DFT results

PBEsol run on TlZnGe (space group P6_3mc, No. 186) finished: calculated density = 7.815 g/cm³, average distance from each atom to its closest neighbor = 2.600 angstrom, a-axis length = 4.215 angstrom, lattice parameter c = 9.456 angstrom, average distance from the Zn site to its 9 nearest neighbors = 3.083 angstrom
r2SCAN run on WC (space group P6_3mc, No. 186) finished: calculated density = 12.92 g/cm³, average distance from each atom to its closest neighbor = 1.978 angstrom, a-axis length = 3.122 angstrom, lattice parameter c = 5.966 angstrom, average distance from the C site to its 4 nearest neighbors = 2.042 angstrom [experiment: WC (P-6m2): density = 15.6 g/cm³ (ceramic, hot-pressed)]
PBEsol run on KMgH3 (space group Pm-3m), -0.75% biaxial strain in the (001) plane finished: calculated density = 1.784 g/cm³, average distance from each atom to its closest neighbor = 2.137 angstrom, shortest H–neighbor distance in the first coordination shell = 1.970 angstrom, longest center-to-vertex distance in the H coordination polyhedron = 1.992 angstrom, ε_⊥ (normal to the (001) plane) = 0.386 %
PBE run on SiSb2O7 (space group P6_3/m, No. 176) finished: calculated density = 4.200 g/cm³, average distance from each atom to its closest neighbor = 1.832 angstrom, a-axis length = 5.129 angstrom, lattice parameter c = 13.31 angstrom, average distance from the Sb site to its 4 nearest neighbors = 1.904 angstrom